Computed values

B3LYP-D4/C-PCM predicts that the second transition state in the aqueous cleavage of the Si-Ge bond of Si(OH)2-Ge on an edge of a ten-atom cage cut from silicon and capped with H, as on a (100) face, with Si elsewhere (a cluster model of SiGe) by HF2⁻ (3 further explicit waters, etchant at 1 mol/L, associative path; at this point: Si-Ge breaks) has a Si-Ge bond distance (bond to the leaving group) of 3.059 Å and a magnitude of the imaginary vibrational frequency of 64 cm^-1.
B3LYP-D4/C-PCM predicts that the intermediate in the aqueous oxidation of the Si-Ge bond of Si(OH)-Ge at a corner of a ten-atom cage cut from silicon and capped with H, as on a (111) face, with Si elsewhere (a cluster model of SiGe) by HO2⁻ (3 further explicit waters, etchant at 1 mol/L, multistep oxidation; at this point: adduct) has a Si-Ge bond distance (bond to the leaving group) of 2.888 Å.
B3LYP-D4/C-PCM predicts that the second intermediate in the aqueous cleavage of the Si-Ge bond of SiH2-Ge on an edge of a ten-atom cage cut from silicon and capped with H, as on a (100) face, with Si elsewhere (a cluster model of SiGe) by F⁻ (3 further explicit waters, etchant at 1 mol/L, associative path; at this point: with the bond broken and a new group on the center) has a Si-Ge bond distance (bond to the leaving group) of 3.562 Å, a Si–F bond distance (new bond) of 1.666 Å and an angle θ between the newly formed bond and the bond to the leaving group (LG) of 165 °.
B3LYP-D4/C-PCM gives the second transition state in the aqueous oxidation of the Si-Ge bond of Si(OH)F2-GeH3 (a cluster model of SiGe) by peracetic acid (3 further explicit waters, etchant at 1 mol/L, multistep oxidation; at this point: Ge-O forms, Si-Ge breaks and O-O breaks) a Si-Ge bond distance (bond to the leaving group) of 2.486 Å and a magnitude of the imaginary vibrational frequency of 458 cm^-1.
B3LYP-D4/C-PCM predicts that the first transition state in the aqueous cleavage of the Si-Ge bond of SiH2(OH)-GeH3 (a cluster model of SiGe) by water (helped by H3PO4) (3 further explicit waters, etchant at 1 mol/L, direct path with no adduct; at this point: Si-O forms, Si-Ge breaks and 2 H transfers) has a Si-Ge bond distance (bond to the leaving group) of 3.076 Å, a magnitude of the imaginary vibrational frequency of 85 cm^-1, a forming Si–O bond distance of 1.700 Å and a ∠(incoming group···central atom–leaving group) of 177 °.